At the HSE06 level, Sr- and W-codoped o-Hf₀.₅Zr₀.₅O₂ (Pca2₁), Sr at 6.25% and W at 6.25% of the cation sublattice (fully relaxed, single Hf₁₄Zr₁₄Sr₂W₂O₆₄ SQS) (remark: not checked against measurements) shows a lattice parameter a of 5.282 Å, a cell parameter b of 5.077 Å and a lattice parameter c of 5.104 Å. At the LDA level, layered hexagonal GaN alloyed with Mg and W (25% and 8.33% of the cation sublattice, respectively), flat layers imposed (fully relaxed, single Ga₃₂Mg₁₂W₄N₄₈ SQS) (remark: not checked against measurements) shows a lattice parameter a of 3.376 Å and a lattice parameter c of 4.525 Å. At the LDA level, B3-type GaN with cation-site occupancies of 12.5% Mg and 4.17% W (fully relaxed, single Ga₄₀Mg₆W₂N₄₈ SQS) (remark: not checked against measurements) shows a lattice parameter a of 4.497 Å. According to r2SCAN, NaCl-type AlN with 8.33% In and 8.33% Lu substitution on the cation sublattice (fully relaxed, single Al₄₀In₄Lu₄N₄₈ SQS) (remark: not checked against measurements) has a lattice parameter a of 4.181 Å. According to PBEsol, zinc blende GaN with Li on 2.08% of the cation sites and Hf on 4.17% of the cation sites (stress-free, one quasi-random Ga45Hf2LiN48 cell) (remark: not checked against measurements) has a lattice parameter a of 4.518 Å. At the r2SCAN+rVV10 level, layered hexagonal (held flat) AlN with Li on 8.33% of the cation sites and Ti on 16.7% of the cation sites (stress-free, one quasi-random Al36Ti8Li4N48 cell) (remark: not checked against measurements) shows a lattice parameter a of 3.341 Å and a lattice parameter c of 4.132 Å. At the r2SCAN+rVV10 level, layered hexagonal GaN alloyed with Ca and Ge (4.17% and 4.17% of the cation sublattice, respectively), flat layers imposed (fully relaxed, single Ga₄₄Ca₂Ge₂N₄₈ SQS) (remark: not checked against measurements) shows a lattice parameter a of 3.332 Å and a lattice parameter c of 4.674 Å. At the PBEsol level, NaCl-type AlN with 4.17% Be and 4.17% Si substitution on the cation sublattice (fully relaxed, single Al₄₄Be₂Si₂N₄₈ SQS) (remark: not checked against measurements) shows a lattice parameter a of 4.032 Å. According to r2SCAN+rVV10, the 8-formula-unit perovskite SrZrO₃ cell containing 1 Bi and 1 Na in place of Sr atoms (most stable configuration found, fully relaxed, P1 symmetry, pseudocubic a ≤ b ≤ c) (remark: not checked against measurements; functionals give different space groups) has a lattice parameter a of 4.080 Å, a unit-cell edge length b of 4.088 Å, a c of 4.103 Å, a cell volume per formula unit of 68.43 Å³, an average inter-octahedral bond angle at the shared anions of 153.9 degrees and a maximum deviation from 90° of the angles between lattice vectors of 0.7 degrees. At the r2SCAN+rVV10 level, Li and Y co-doped wurtzite ZnO (8.33% and 8.33% of cation sites, respectively) (fully relaxed, single Zn₄₀Li₄Y₄O₄₈ SQS) (remark: not checked against measurements) shows a lattice parameter a of 3.281 Å and a lattice parameter c of 5.142 Å. At the r2SCAN+rVV10 level, a (110) superlattice of perovskite SrTiO3 and SrZrO3 (1 and 3 cation planes in turn, stress-free, space group P21, pseudocubic axes a ≤ b) (remark: not checked against measurements) shows a lattice parameter a of 4.046 Å, a unit-cell edge length b of 4.047 Å, a c of 4.083 Å, a cell volume per formula unit of 66.85 Å³, an average inter-octahedral bond angle at the shared anions of 158.4 degrees and a maximum deviation from 90° of the angles between lattice vectors of 0.2 degrees. At the LDA level, layered hexagonal Al₀.₇₅Sc₀.₂₅N alloyed with Zn and Hf (4.17% and 4.17% of the cation sublattice, respectively), flat layers imposed (fully relaxed, single Al₃₂Sc₁₂Hf₂Zn₂N₄₈ SQS) (remark: not checked against measurements) shows a lattice parameter a of 3.398 Å and a lattice parameter c of 4.245 Å. According to r2SCAN+rVV10, the Ruddlesden-Popper phase Sr₄Ti₃O₁₀ ((001) film clamped to the lattice of LaNiO3, space group Cmce, the ideal Ruddlesden-Popper cell's axes a ≤ b) (remark: not checked against measurements; the Ruddlesden-Popper cell can't hold tilts that may lower it) has a lattice parameter a of 3.806 Å, a unit-cell edge length b of 3.806 Å, a c of 28.591 Å, a cell volume per formula unit of 207.05 Å³ and an average inter-octahedral bond angle at the shared anions of 171.9 degrees. At the r2SCAN level, layered hexagonal ZnO alloyed with Li and B (8.33% and 8.33% of the cation sublattice, respectively), flat layers imposed (fully relaxed, single Zn₄₀Li₄B₄O₄₈ SQS) (remark: not checked against measurements) shows a lattice parameter a of 3.351 Å and a lattice parameter c of 4.533 Å. At the PBEsol level, polar orthorhombic (Pca21) ZrO2 with Sc on 12.5% of the cation sites and compensating vacancies on 3.12% of the O sites ((001) film at 0% biaxial strain, one quasi-random Zr28Sc4O62 cell) (remark: not checked against measurements) shows a lattice parameter a of 5.218 Å, a cell parameter b of 5.053 Å and a lattice parameter c of 5.090 Å. According to PBEsol, Ti-doped rock-salt MgO with 2 Mg vacancies (2 Ti for Mg in 16 formula units) (lowest-energy configuration found, zero stress, space group C2/m, pseudocubic axes with a ≤ b ≤ c) (remark: not checked against measurements) has a lattice parameter a of 4.196 Å, a unit-cell edge length b of 4.196 Å, a c of 4.254 Å, a cell volume per formula unit of 18.72 Å³ and a maximum deviation from 90° of the angles between lattice vectors of 0.9 degrees. According to PBEsol, Mg- and Ta-codoped o-Hf₀.₅Zr₀.₅O₂ (Pca2₁), Mg at 3.12% and Ta at 6.25% of the cation sublattice (fully relaxed, single Zr₁₅Hf₁₄Ta₂MgO₆₄ SQS) (remark: not checked against measurements) has a lattice parameter a of 5.235 Å, a cell parameter b of 5.020 Å and a lattice parameter c of 5.047 Å. At the r2SCAN level, GaN:Nd (25 cat%), layered hexagonal structure with the layers fixed flat (fully relaxed, single Ga₃₆Nd₁₂N₄₈ SQS) (remark: not checked against measurements) shows a lattice parameter a of 3.485 Å and a lattice parameter c of 5.159 Å. At the PBEsol level, the 8-formula-unit perovskite BaZrO₃ cell containing 1 N and 1 F in place of O atoms (lowest-energy ordering among those sampled, stress-free, SG Pmm2, pseudocubic lattice parameters ordered a ≤ b ≤ c) (remark: not checked against measurements; its symmetry isn't settled) shows a lattice parameter a of 4.167 Å, a unit-cell edge length b of 4.184 Å, a c of 4.207 Å, a cell volume per formula unit of 73.34 Å³ and an average inter-octahedral bond angle at the shared anions of 171.3 degrees. At the r2SCAN+rVV10 level, wurtzite ZnO alloyed with Ca at 25% of the cation sites ((0001) growth plane, -2% biaxial strain, disorder represented by a single quasi-random Zn₃₆Ca₁₂O₄₈ supercell) (remark: not checked against measurements) shows a lattice parameter a of 3.303 Å and a lattice parameter c of 5.352 Å. According to LDA, rock salt Zn0.67Mg0.33O with Se on 2.08% of the anion sites (fully relaxed, single Zn₃₂Mg₁₆O₄₇Se SQS) (remark: not checked against measurements) has a lattice parameter a of 4.224 Å. At the r2SCAN+rVV10 level, rock salt AlN with Ca on 25% of the cation sites and Sn on 25% of the cation sites (stress-free, one quasi-random Al24Ca12Sn12N48 cell) (remark: not checked against measurements) shows a lattice parameter a of 4.442 Å. According to PBEsol, AlN, layered hexagonal, buckling suppressed by constraint, Si dopant on 6.25% and compensating V_cation on 2.08% of cation sites (wz (0001) in-plane lattice, ε∥ = +3%, 1 SQS, Al₄₄Si₃N₄₈) (remark: not checked against measurements) has a lattice parameter a of 3.197 Å and a lattice parameter c of 4.261 Å. At the r2SCAN level, B3-type AlN with cation-site occupancies of 16.7% Sr and 16.7% Hf (fully relaxed, single Al₃₂Sr₈Hf₈N₄₈ SQS) (remark: not checked against measurements) shows a lattice parameter a of 4.650 Å.